Simulation summary

At the r2SCAN+rVV10 shifted to the HSE06 gap level, LiLuTeS (P3m1) shows a calculated onset above band gap of 1.13 eV, an onset of direct absorption at 10 per μm of 3.61 eV, a direct absorption at 589 nm of 0.00 per μm and an efficiency of an ideal solar cell 0.5 μm thick by direct absorption of 0.6 %.